First-principles data

transition-state theory on optB88-vdW//r2SCAN+rVV10 (no better than guessing on published processes) run on Ru(0001) (bare) vs. AlN(0001) (top Al sites: 3/4 NH2, 1/4 NH3), initial uptake of dicarbonyl(cyclopentadienyl)(ethyl)ruthenium with no inhibitor, P_prec = 10 Pa (remark: r2SCAN+rVV10 missed its lab check on sticking probabilities; first steps on ideal surfaces, not a film's selectivity; this approach missed its lab check on selectivity; uptake on AlN may be too low; uptake on Ru(0001) may be too high) finished: log10 of the Ru(0001)/AlN uptake rate ratio at 150 °C = 20.7, log10 of the Ru(0001)/AlN uptake rate ratio at 250 °C = 17.5, log10 of the Ru(0001)/AlN uptake rate ratio at 350 °C = 15.3